First-principles data

- HfSSe (space group P3m1, trigonal), biaxially strained by +1% in the (0001) plane: PET-OMAD-S+D3(BJ) (machine-learned potential) (remark: without LO-TO splitting) maximum zone-center phonon frequency (no LO-TO splitting) 317 cm-1